crystal	system	theory	remark	result
the gas-phase reaction Al(CH3CH(CH2)CH3)2(CH3) → AlH(CH3CH(CH2)CH3)(CH3) + CH3C(CH2)CH3	-	RPBE//PBE0-D3(BJ)	the same calculation in ωB97M-V missed its lab check on main-group barriers	ΔH‡_298 (single step) 92.2 kJ/mol
Cl at the coincidence interface of Rh(111) with Ta-terminated WC-type TaN(0001)	one solute atom per 1.00 nm², matched at 16:13 surface cells, rotated by 13.9°, TaN strained by 1.5% and 1.5%	r2SCAN	this method missed its lab check; an idealized interface, with no sites tried inside the TaN; the host has moments that may be an artifact; the conductor would break within itself first	change in Griffith work of interfacial separation per solute atom (Rice-Wang, negative if embrittling), solute on the TaN fracture surface -5.94 eV; change in work of separation per unit area, solute on the TaN fracture surface -0.95 J/m2